CuLaO3 (Ama2) by HLE16 -> m_e* 2.78 m0
CdAg2SiSe2Te2 (C2) by SCAN+rVV10 -> m_e* 0.09 m0